Calculated properties

amorphous SiO₂ with 4.1 OH/nm², band of the bend of OH bonded to Si (mixed with the Si-O stretch of OH bonded to Si; 2 modes per cell) at the reacting site before the step O-H* + O-HfI3* → (O)2HfI2* + HI (earlier: HfI4 binds at O-H and loses I as HI), computational cell 1.5 nm² in area by r2SCAN+rVV10 (remark: not checked against measurements; one small patch, and a learned potential made the glass) -> absolute IR intensity A per cell (E-field perpendicular to the surface) 29 km/mol